Simulation summary

## NaLa2PaSe6 [R3]
r2SCAN+rVV10 shifted to the HSE06 gap results
direct optical absorption onset E$_{onset}$ at 1 μm⁻¹: 2.92 eV
calculated onset–gap separation (E$_{onset}$ − E$_{gap}$): 0.05 eV
direct optical absorption onset E$_{onset}$ at 10 μm⁻¹: 3.16 eV
α$_{direct}$ at λ = 589 nm: 0.00 per μm
ideal solar cell efficiency for a 0.5 μm thick absorber with direct absorption only: 5.0 %

## Na$_2$HgPdF$_6$ [P1]
r2SCAN shifted to the HSE06 gap results
direct optical absorption onset E$_{onset}$ at 1 μm⁻¹: 3.70 eV
calculated onset–gap separation (E$_{onset}$ − E$_{gap}$): 0.33 eV
direct optical absorption onset E$_{onset}$ at 10 μm⁻¹: 5.74 eV
α$_{direct}$ at λ = 589 nm: 0.00 per μm
ideal solar cell efficiency for a 0.5 μm thick absorber with direct absorption only: 0.7 %

## MgFeP2O7 [P-1]
r2SCAN+U shifted to the HSE06 gap results
direct optical absorption onset E$_{onset}$ at 1 μm⁻¹: 5.57 eV
calculated onset–gap separation (E$_{onset}$ − E$_{gap}$): 1.25 eV
direct optical absorption onset E$_{onset}$ at 10 μm⁻¹: 6.71 eV
α$_{direct}$ at λ = 589 nm: 0.00 per μm
ideal solar cell efficiency for a 0.5 μm thick absorber with direct absorption only: 0.0 %

## C4H11NO2 [P21/c]
r2SCAN+rVV10 shifted to the HSE06 gap results
direct optical absorption onset E$_{onset}$ at 1 μm⁻¹: 7.51 eV
calculated onset–gap separation (E$_{onset}$ − E$_{gap}$): 0.63 eV
direct optical absorption onset E$_{onset}$ at 10 μm⁻¹: 7.83 eV
α$_{direct}$ at λ = 589 nm: 0.00 per μm
ideal solar cell efficiency for a 0.5 μm thick absorber with direct absorption only: 0.0 %

## Rb$_2$K$_3$NpO$_6$ [C2/m]
r2SCAN shifted to the HSE06 gap results
direct optical absorption onset E$_{onset}$ at 1 μm⁻¹: 4.34 eV
calculated onset–gap separation (E$_{onset}$ − E$_{gap}$): 1.01 eV
direct optical absorption onset E$_{onset}$ at 10 μm⁻¹: 4.47 eV
α$_{direct}$ at λ = 589 nm: 0.00 per μm
ideal solar cell efficiency for a 0.5 μm thick absorber with direct absorption only: 0.3 %

## BaZnS2 [Pnma]
r2SCAN+rVV10 shifted to the HSE06 gap results
direct optical absorption onset E$_{onset}$ at 1 μm⁻¹: 3.29 eV
calculated onset–gap separation (E$_{onset}$ − E$_{gap}$): 0.50 eV
direct optical absorption onset E$_{onset}$ at 10 μm⁻¹: 4.01 eV
α$_{direct}$ at λ = 589 nm: 0.00 per μm
ideal solar cell efficiency for a 0.5 μm thick absorber with direct absorption only: 2.0 %

## Ba(OCN)I [Pnma]
r2SCAN shifted to the HSE06 gap results
direct optical absorption onset E$_{onset}$ at 1 μm⁻¹: 5.78 eV
calculated onset–gap separation (E$_{onset}$ − E$_{gap}$): 0.12 eV
direct optical absorption onset E$_{onset}$ at 10 μm⁻¹: 5.97 eV
α$_{direct}$ at λ = 589 nm: 0.00 per μm
ideal solar cell efficiency for a 0.5 μm thick absorber with direct absorption only: 0.0 %

## C5H6O4S3 [C2/c]
r2SCAN+rVV10 shifted to the HSE06 gap results
direct optical absorption onset E$_{onset}$ at 1 μm⁻¹: 3.37 eV
calculated onset–gap separation (E$_{onset}$ − E$_{gap}$): 0.14 eV
direct optical absorption onset E$_{onset}$ at 10 μm⁻¹: 3.39 eV
α$_{direct}$ at λ = 589 nm: 0.00 per μm
ideal solar cell efficiency for a 0.5 μm thick absorber with direct absorption only: 1.8 %

## KHSeO$_3$ [P$\bar{1}$]
r2SCAN shifted to the HSE06 gap results
direct optical absorption onset E$_{onset}$ at 1 μm⁻¹: 5.98 eV
calculated onset–gap separation (E$_{onset}$ − E$_{gap}$): 0.19 eV
direct optical absorption onset E$_{onset}$ at 10 μm⁻¹: 6.29 eV
α$_{direct}$ at λ = 589 nm: 0.00 per μm
ideal solar cell efficiency for a 0.5 μm thick absorber with direct absorption only: 0.0 %

## C$_{24}$H$_{46}$Cl$_2$P$_2$Pd [P$\bar{1}$]
r2SCAN+rVV10 shifted to the HSE06 gap results
direct optical absorption onset E$_{onset}$ at 1 μm⁻¹: 4.36 eV
calculated onset–gap separation (E$_{onset}$ − E$_{gap}$): 0.51 eV
direct optical absorption onset E$_{onset}$ at 10 μm⁻¹: 4.46 eV
α$_{direct}$ at λ = 589 nm: 0.00 per μm
ideal solar cell efficiency for a 0.5 μm thick absorber with direct absorption only: 0.0 %

## BeEuF6K [P21/m]
r2SCAN shifted to the HSE06 gap results
direct optical absorption onset E$_{onset}$ at 1 μm⁻¹: 6.21 eV
calculated onset–gap separation (E$_{onset}$ − E$_{gap}$): 0.80 eV
direct optical absorption onset E$_{onset}$ at 10 μm⁻¹: 6.91 eV
α$_{direct}$ at λ = 589 nm: 0.00 per μm
ideal solar cell efficiency for a 0.5 μm thick absorber with direct absorption only: 0.0 %

## Ra$_2$YUO$_6$ [I4/m]
r2SCAN+U shifted to the HSE06 gap results
direct optical absorption onset E$_{onset}$ at 1 μm⁻¹: 5.51 eV
calculated onset–gap separation (E$_{onset}$ − E$_{gap}$): 1.46 eV
direct optical absorption onset E$_{onset}$ at 10 μm⁻¹: 5.65 eV
α$_{direct}$ at λ = 589 nm: 0.00 per μm
ideal solar cell efficiency for a 0.5 μm thick absorber with direct absorption only: 0.0 %